First-principles data

aqueous [Ce(H2PO4)(H2O)8]³⁺, tricapped trigonal prismatic, singlet, ligand bound by 1 phosphoryl O, protonated at phosphoryl O ×2; ligand, in any protonation state: phosphate / ωB97M-V/SMD//B3LYP-D4 with no outer waters / ε_HOMO: -11.422 eV / LUMO energy (may be a diffuse state): -3.204 eV / continuum-model energy of solvation: -1879.8 kJ/mol / molecular dipole moment referenced to the center of mass: 24.53 D